Calculated properties

| compound | case | functional | remark | result |
|---|---|---|---|---|
| α-cristobalite SiO2(101) with 4.9 single silanols per nm² | band of the skeletal bend at CH bonded to two C and Hf (the higher in wavenumber of 2 such; 2 modes per cell) at the reacting site after the step O-H* + Hf(MeCp)2Me(OMe) → O-Hf(MeCp)2(OMe)* + CH4, 1.6 nm² cell | DFT (PBEsol) | not checked against measurements; the product may have lower forms | per-cell infrared absorption intensity for light polarized normal to the surface 0.3 km/mol |
| amorphous InGaZnO4 (cooled at 3 K/ps) | Ga atom (bonded to 5 O; 3.83 Å from the defect) at an O vacancy holding one H (charge +1; as H on metal; the missing O was bonded to 3 In; nearest metals In at 1.9 Å, In at 2.2 Å, In at 2.3 Å, Ga at 2.9 Å and Ga at 3.5 Å) | LAK on r²SCAN geometries | such values missed their lab check; a learned potential made the glass | ⁷¹Ga quadrupole coupling constant (C_Q) 4.9 MHz |